## Au₂Zn₃ (P-3m1, #164)
HSE06 results
calculated E_gap: 0.00 eV

## TaNb₂P₃ (I4₁md, #109)
PBEsol results
isotropic shear modulus μ (Hill approximation): 116.1 GPa
Hill-averaged Young's modulus: 293.5 GPa
elastic stiffness c11: 353.8 GPa
elastic stiffness c12: 172.6 GPa
elastic stiffness c13: 139.1 GPa
elastic stiffness c33: 281.6 GPa